Simulation summary

Compound	Space group	System	Theory	Isomer shift against InSb (Sb) [mm/s]	Quadrupole coupling (Sb) [mm/s]	Field gradient Vzz (Sb) [×10²¹ V/m²]	Field gradient's asymmetry (Sb)
BaScSb	P4/nmm	121Sb Mössbauer spectrum	r2SCAN+rVV10	1.51	-1.68	3.84	0.00
V6GaSb	Pm-3	121Sb Mössbauer spectrum	r2SCAN meta-GGA	3.38	-0.24	0.54	0.27